formula & symmetry & system & theory & remark & result \\
\hline
tetragonal Ta$_2$Ru$_3$IrAl$_2$ & #99 & (110) slab, 10.8 Å film & DFT (r2SCAN) & - & surface formation energy 2.16 J/m² \\
Sn$_3$Te$_2$S$_4$ & - & 2D sheet & DFT (r2SCAN) & - & max. Γ phonon freq. (computed cell) 320.4 cm⁻¹ \\
L12 VPd$_3$ & - & Bi substituting for vanadium, 1 in 8 & MS-B86bl & not the ground state & DOS near E$_F$ (about ±0.4 eV) 0.787 states/eV per atom; spin polarization around the Fermi energy 50.38 %; total magnetic moment per cell 9.858 Bohr magnetons; largest on-site spin moment 1.731 Bohr magnetons \\
orthorhombic V$_2$CrRh$_5$ & #38 & - & r²SCAN+rVV10 & not the ground state & volume per atom 13.3 A^3/atom \\
trigonal Y$_3$Pt$_2$AuZn$_3$ & #157 & - & r²SCAN-L & - & DOS near E$_F$ (about ±0.4 eV) 0.652 states/eV per atom \\
tetragonal YScAs & #129 & (100) slab, 12.2 Å film & DFT-PBEsol & - & WF 3.40 eV \\
NiBi$_2$F$_8$ & - & neutral F monovacancy (next to 1 Ni) in a sheet, 33-atom cell & HISS & doubtful & ionization potential 5.96 eV \\
TiVC2 & - & (11-20) film, about 7 Å thick (on the ordered crystal's own axes), with Ta for the outermost V & hybrid DFT (HSE06) & - & WF 3.78 eV \\